DFT results

PET-OMat-S (machine-learned potential) run on rhombohedral Zr2VGa3 (space group R-3m) finished: heat of formation = -0.45 eV per atom
AM05 run on tetragonal Cs2HgGeSe4 (space group I-42m) finished: heat of formation = -0.83 eV per atom
r2SCAN run on orthorhombic W3Ta4Mo5 (space group Imm2) finished: heat of formation = -0.12 eV per atom
HSE06 run on orthorhombic Hf2BC (space group Amm2) finished: heat of formation = -0.51 eV per atom
PBEsol run on trigonal SrScAu2Ga2 (space group P-3m1) finished: heat of formation = -0.77 eV per atom
HSE06 run on tetragonal Ge5S2Se3 (space group I4/mmm) finished: heat of formation = -0.13 eV per atom
optB88-vdW run on chalcopyrite AgGaS2 (space group I-42d) finished: heat of formation = -0.65 eV per atom; vs measured: formation enthalpy -302.8 kJ/mol (298 K, EMF)
PBEsol run on FrCoF6 (space group R-3) finished: heat of formation = -1.88 eV per atom
r2SCAN run on tetragonal CaZn4O5 (space group I4/mmm) finished: heat of formation = -1.81 eV per atom
BEEF-vdW run on hexagonal RbBrF2 (space group P6_3/mmc) finished: heat of formation = -1.92 eV per atom
PET-OMat-S (machine-learned potential) run on trigonal MgHgSeTe (space group P3m1) finished: heat of formation = -0.59 eV per atom
MS-PBEl run on cubic PdMn7 (space group Fm-3m) (remark: doubtful) finished: heat of formation = 0.20 eV per atom
r2SCAN run on Pt5Zn (space group C2/m) finished: heat of formation = -0.25 eV per atom
r2SCAN run on hexagonal Ti4GaB2S (space group P-6m2) finished: heat of formation = -0.86 eV per atom
LDA run on RbKNaAs (space group P63mc) finished: heat of formation = -0.48 eV per atom
RPA@r2SCAN run on tetragonal CuScSe2 (space group P4/mmm) (remark: doubtful: it includes the strain energy of another functional's geometry) finished: heat of formation = -1.10 eV per atom
MACE-MPA-0 (machine-learned potential) run on cubic TiMo2Cu (space group F-43m) finished: heat of formation = 0.05 eV per atom
PET-OMat-S (machine-learned potential) run on monoclinic Hg4S2SeTe (space group C2/m) finished: heat of formation = 0.02 eV per atom
r2SCAN run on orthorhombic Ta3MoAu2 (space group Amm2) finished: heat of formation = -0.07 eV per atom
mBEEF run on cubic MgYPd4 (space group F-43m) finished: heat of formation = -0.80 eV per atom
r2SCAN run on Cs2Na3LiAsP (space group Pm) finished: heat of formation = -0.49 eV per atom
MACE-MPA-0 (machine-learned potential) run on monoclinic Ti4SiO (space group P2/m) finished: heat of formation = -1.03 eV per atom
HSE06 run on cubic Zn3HgSn8 (space group Pm-3m) finished: heat of formation = 0.15 eV per atom
PBEsol run on rhombohedral Mg5SSeTe3 (space group R3m) finished: heat of formation = -0.98 eV per atom
r2SCAN+rVV10 run on trigonal MgHg7SSe7 (space group P3m1) finished: heat of formation = -0.37 eV per atom
PBEsol run on tetragonal Nb2PtNi (space group P4/mmm) finished: heat of formation = -0.43 eV per atom
PET-OMat-S (machine-learned potential) run on 211 MAX phase Zr2AlC finished: heat of formation = -0.70 eV per atom
r2SCAN+rVV10 run on monoclinic CsAuAlF6 (space group C2) finished: heat of formation = -2.67 eV per atom
PET-OMat-S (machine-learned potential) run on rhombohedral CoNi2Al (space group R-3m) finished: heat of formation = -0.13 eV per atom
AM05 run on cubic Rb2CdZnF6 (space group Fm-3m) finished: heat of formation = -2.53 eV per atom
PBEsol run on monoclinic PtCuAl2 (space group Cm) finished: heat of formation = -0.59 eV per atom
OFR2 run on rhombohedral NbSi3C4 (space group R3m) finished: heat of formation = -0.09 eV per atom